crystal, case, method, remark, result
amorphous InGaO_x (In/Ga = 1/1), "In atom (bonded to 6 O; 3.05 Å from the defect) at interstitial H (charge -1; as a hydroxyl; nearest metals Ga at 2.4 Å, Ga at 2.5 Å, Ga at 2.5 Å, Ga at 2.8 Å and In at 2.9 Å)", HSE06 on r²SCAN geometries, "such values missed their lab check, which had only other elements; a learned potential made the glass; it may ionize in a larger cell; metals trap two of the electrons, and in HSE06 such forms are almost never as stable as charge +1; includes a lasting rearrangement of the glass", quadrupole coupling C_Q of ¹¹⁵In -268 MHz
amorphous phase of In-Ga-Zn-O with 2:2:1 cation stoichiometry, "In atom (bonded to 6 O at 2.10 to 2.29 Å), melt-quench model no. 3, without defects", LAK on r²SCAN geometries, "such values missed their lab check, which had only other elements; a learned potential made the glass; the sign means little, as η is near 1", quadrupole coupling C_Q of ¹¹⁵In 147 MHz
a-InGaZnO₄ at a low density of 5.24 g/cm³, "In atom (bonded to 5 O; 3.14 Å from the defect) at an O vacancy holding one H (charge -1; as H on metal; the missing O was bonded to 2 Ga and 1 Zn; nearest metals Ga at 1.4 Å, Ga at 1.4 Å, Zn at 1.9 Å, Ga at 3.8 Å and In at 3.8 Å)", DFT-r2SCAN, "such values missed their lab check, which had only other elements; a learned potential made the glass; metals trap two of the electrons, and in HSE06 such forms are almost never as stable as charge +1", quadrupole coupling C_Q of ¹¹⁵In 169 MHz; field-gradient asymmetry η 0.88
amorphous phase of In-Ga-Zn-O with 3:1:1 cation stoichiometry, "In atom (bonded to 5 O; 2.24 Å from the defect) at an O vacancy (charge +2; the missing O was bonded to 2 In and 2 Zn; nearest metals In at 2.2 Å, In at 2.3 Å, Zn at 2.4 Å, Zn at 2.8 Å and Zn at 3.0 Å)", DFT-r2SCAN, "such values missed their lab check, which had only other elements; a learned potential made the glass; the sign means little, as η is near 1", quadrupole coupling C_Q of ¹¹⁵In -387 MHz; field-gradient asymmetry η 0.90
amorphous InZnO_x (In/Zn = 1/3), "In atom (bonded to 5 O; 3.64 Å from the defect) at interstitial H (charge -1; as a hydroxyl; nearest metals In at 2.3 Å, Zn at 2.4 Å, Zn at 2.6 Å, In at 2.7 Å and Zn at 2.7 Å)", LAK on r²SCAN geometries, "such values missed their lab check, which had only other elements; a learned potential made the glass; it may ionize in a larger cell; metals trap two of the electrons, and in HSE06 such forms are almost never as stable as charge +1", quadrupole coupling C_Q of ¹¹⁵In 178 MHz
amorphous phase of In-Ga-Zn-O with 5:1:6 cation stoichiometry, "In atom (bonded to 5 O at 2.06 to 2.22 Å), melt-quench model no. 1, without defects", HSE06 on r²SCAN geometries, "such values missed their lab check, which had only other elements; a learned potential made the glass", quadrupole coupling C_Q of ¹¹⁵In -250 MHz
amorphous phase of In-Ga-Zn-O with 2:1:3 cation stoichiometry, "In atom (bonded to 6 O; 3.65 Å from the defect) at an O vacancy holding two H (charge 0; as two H on metals; the missing O was bonded to 1 In and 2 Zn; nearest metals Zn at 2.2 Å, In at 2.2 Å, Zn at 2.4 Å, In at 2.9 Å and Zn at 3.2 Å)", HSE06 on r²SCAN geometries, "such values missed their lab check, which had only other elements; a learned potential made the glass", quadrupole coupling C_Q of ¹¹⁵In -225 MHz
amorphous phase of In-Ga-Zn-O with 10:1:1 cation stoichiometry, "In atom (bonded to 6 O; to 5 O without the defect; 2.90 Å from the defect) at interstitial H (charge +1; as a hydroxyl; nearest metals In at 2.5 Å, In at 2.6 Å, In at 2.8 Å, In at 2.9 Å and In at 2.9 Å)", LAK on r²SCAN geometries, "such values missed their lab check, which had only other elements; a learned potential made the glass; the structure isn't a minimum in HSE06; includes a lasting rearrangement of the glass", quadrupole coupling C_Q of ¹¹⁵In -380 MHz
amorphous phase of In-Ga-Zn-O with 3:1:2 cation stoichiometry, "In atom (bonded to 5 O; to 6 O without the defect; 2.95 Å from the defect) at interstitial H (charge -1; as a hydroxyl; nearest metals In at 2.3 Å, In at 2.4 Å, In at 2.4 Å, In at 2.8 Å and In at 2.9 Å)", LAK on r²SCAN geometries, "such values missed their lab check, which had only other elements; a learned potential made the glass; it may ionize in a larger cell; metals trap two of the electrons, and in HSE06 such forms are almost never as stable as charge +1", quadrupole coupling C_Q of ¹¹⁵In 265 MHz
amorphous phase of In-Ga-Zn-O with 4:2:3 cation stoichiometry, "In atom (with a share of the trapped electrons; neighbours O at 2.05, 2.18, 2.25, 2.29 and 2.35 Å; nearest metal In at 2.99 Å; 1.94 Å from the defect) at an O vacancy (charge 0; the missing O was bonded to 3 In and 1 Zn; nearest metals In at 1.9 Å, In at 2.2 Å, Zn at 2.3 Å, In at 2.3 Å and Zn at 3.2 Å)", DFT-r2SCAN, "such values missed their lab check, which had only other elements; a learned potential made the glass; it may ionize in a larger cell", quadrupole coupling C_Q of ¹¹⁵In -221 MHz; field-gradient asymmetry η 0.65
amorphous In₂O₃ (a-In₂O₃), "In atom (bonded to 6 O at 2.06 to 2.52 Å), melt-quench model no. 4, without defects", DFT-r2SCAN, "such values missed their lab check, which had only other elements; a learned potential made the glass", quadrupole coupling C_Q of ¹¹⁵In -194 MHz; field-gradient asymmetry η 0.77
amorphous In-Ga oxide (In:Ga = 2:1), "In atom (bonded to 6 O; 3.64 Å from the defect) at an O vacancy holding one H (charge -1; as H on metal; the missing O was bonded to 3 In and 1 Ga; nearest metals In at 1.7 Å, Ga at 2.2 Å, In at 2.2 Å, Ga at 2.5 Å and Ga at 3.5 Å)", HSE06 on r²SCAN geometries, "such values missed their lab check, which had only other elements; a learned potential made the glass; metals trap two of the electrons, and in HSE06 such forms are almost never as stable as charge +1", quadrupole coupling C_Q of ¹¹⁵In -85 MHz
amorphous In-Ga-Zn oxide (In:Ga:Zn = 3:2:1), "In atom (bonded to 4 O; to 5 O without the defect; 2.61 Å from the defect) at an O vacancy holding one H (charge +1; as H on metal; the missing O was bonded to 2 In and 1 Zn; nearest metals In at 1.9 Å, Zn at 2.3 Å, In at 2.6 Å, Ga at 2.9 Å and Ga at 3.3 Å)", HSE06 on r²SCAN geometries, "such values missed their lab check, which had only other elements; a learned potential made the glass; includes a lasting rearrangement of the glass", quadrupole coupling C_Q of ¹¹⁵In 208 MHz
amorphous InZnO_x (In/Zn = 5/1), "In atom (bonded to 6 O at 2.06 to 2.58 Å), melt-quench model no. 1, without defects", DFT-r2SCAN, "such values missed their lab check, which had only other elements; a learned potential made the glass", quadrupole coupling C_Q of ¹¹⁵In -307 MHz; field-gradient asymmetry η 0.48
amorphous phase of In-Ga-Zn-O with 2:1:2 cation stoichiometry, "In atom (bonded to 5 O; 3.95 Å from the defect) at interstitial H (charge -1; as a hydroxyl; nearest metals Zn at 2.4 Å, Zn at 2.4 Å, Zn at 2.6 Å, In at 2.9 Å and In at 3.0 Å)", LAK on r²SCAN geometries, "such values missed their lab check, which had only other elements; a learned potential made the glass; it may ionize in a larger cell; metals trap two of the electrons, and in HSE06 such forms are almost never as stable as charge +1; includes a lasting rearrangement of the glass", quadrupole coupling C_Q of ¹¹⁵In -272 MHz
amorphous In-Ga-Zn oxide (In:Ga:Zn = 1:2:1), "In atom (bonded to 6 O; 2.58 Å from the defect) at interstitial H (charge -1; as a hydroxyl; nearest metals In at 2.5 Å, In at 2.6 Å, In at 2.6 Å, Ga at 2.9 Å and In at 3.0 Å)", LAK on r²SCAN geometries, "such values missed their lab check, which had only other elements; a learned potential made the glass; it may ionize in a larger cell; metals trap two of the electrons, and in HSE06 such forms are almost never as stable as charge +1; includes a lasting rearrangement of the glass", quadrupole coupling C_Q of ¹¹⁵In 119 MHz